| Compound | Symmetry | System | Functional | Result |
|---|---|---|---|---|
| hexagonal GeSb4Te7 | P-3m1 | - | B1WC | calculated min. direct gap 0.799 eV |
| trigonal LaO6Rh2 | P-31m | (10-10)-plane biaxial strain: -2.4% | PBEsol+DMFT | largest local d moment surviving at long times in the paramagnet 0.529 μB; largest instantaneous d-shell magnetic moment 1.485 μB; ratio of the quasiparticle effective mass to the band mass 1.454 |
| tetragonal Ge3MnRu4 | I4/mmm | - | PBEsol+DMFT | largest local d moment surviving at long times in the paramagnet 3.387 μB; largest instantaneous d-shell magnetic moment 3.589 μB |
| orthorhombic SSeSi | Pmm2 | - | RPA@r2SCAN | ΔEf -0.6 eV atom⁻¹ |
| tetra-auricupride (AuCu) | - | +0.8% [110] uniaxial strain | PBEsol | DOS within ~0.2 eV of EF 0.299 states/eV per atom; E_strained − E_unstrained 0.259 meV per atom; uniaxial tensile stress (negative in compression) 0.535 GPa |
| trigonal CdHgSTe | P3m1 | (11-20)-plane biaxial strain: +0.5% | r2SCAN | volume per atom 31 Å^3/atom |
| rhombohedral Al2MgO6Pb | R3 | - | mBJ | calculated band gap 2.6 eV |
| A15 AuV3 | Pm-3n | +1% [110] uniaxial strain | CHGNet 0.3.0 (machine-learned potential) | E_strained − E_unstrained 0.179 meV per atom; uniaxial tensile stress (negative in compression) 0.467 GPa |